Sr2Zn6Ga3 (No. 189), (10-10) face, 6.7 Å thick film
functional: r2SCAN
remark: doubtful
electronic density of states near the Fermi level (within about 0.2 eV): 0.489 states/eV per atom

Ag8Cu, (100)-oriented film, ~9 Å thick ({731} of the parent cubic lattice), outermost Ag replaced by Zn
functional: PBEsol
work function φ: 4.24 eV

Ga3AlN2P2 (No. 160), (11-20) face, 3.5 Å thick film
functional: HSE06
E_vac − E_CBM: 2.98 eV

PdCu3Ga3 (No. 176), (0001) face, 10.4 Å thick film
functional: PBEsol
work function φ: 4.72 eV

NaFeH3 (No. 194), (11-20) face, 10.0 Å thick film
functional: HSE06
remark: doubtful: it includes the strain energy of another functional's geometry
surface energy per unit area: -0.32 J m-2

Sr3Ca4Zn (P4/mmm), neutral Ca-on-Sr antisite (site 1 of 2), 32-atom cell
functional: r2SCAN+D3(BJ)-ATM
electronic density of states near the Fermi level (within about 0.4 eV): 1.083 states/eV per atom

SiO2 (silicon(IV) oxide) (No. 9), silicon-site antimony (site 2 of 2), 1-in-12 replacement
functional: HSE06
unit-cell edge length a: 5.092 angstrom
cell length b: 8.964 angstrom
lattice parameter c: 8.269 angstrom
⟨d⟩ from the doped site to its 4 NNs: 1.949 angstrom
relative change in volume per atom: 1.471 %

TiWN2 (No. 156), neutral nitrogen vacancy defect (next to 4 Ti), calculated in a cell of 32 atoms
functional: HSE03
electronic density of states near the Fermi level (within about 0.4 eV): 0.471 states/eV per atom

ZrTiCSe (No. 186), carbon-site silicon, 1-in-8 replacement
functional: PBEsol
electronic density of states near the Fermi level (within about 0.4 eV): 0.304 states/eV per atom

Rh2PdSi2 (No. 127), (101) face, 10.3 Å thick film
functional: PBEsol
work function φ: 4.79 eV

B2 SmRh, (110) face, 9.7 Å thick film
functional: PBEsol
work function φ: 3.00 eV

TaVSi (No. 129), (100) face, 8.8 Å thick film
functional: r2SCAN
surface energy per unit area: 2.95 J m-2

CaAlSiH (No. 156), (11-20) face, 10.3 Å thick film
functional: HSE06
calculated electronic band gap: 0.94 eV

B-type lutetium sesquioxide, (100) face, 4.5 Å thick film
functional: HSE06
E_vac − E_CBM: 1.98 eV
expt.: Lu2O3 (Ia-3): electron affinity 2 eV

CrGa3 (P42/mnm), neutral Cr vacancy, 32-atom cell, Ga-rich
functional: PBEsol
E_form: 1.38 eV

HgFeC4N4S4 (I-4), B substituting for C, 25% B
functional: PBEsol+DMFT
maximum long-time d-shell magnetic moment in the paramagnetic phase: 4.529 μB
max. instantaneous d moment: 4.577 μB